Calculated properties

Si2Sr3Zn4 (space group C2/m, #12), at 1.5 gigapascals / OFR2 / electronic density of states near the Fermi level (within about 0.2 eV): 0.445 states/eV per atom
K2CuC2O6 (space group Fdd2), at 3 GPa / HISS / highest spin moment of any atom: 0.779 Bohr magnetons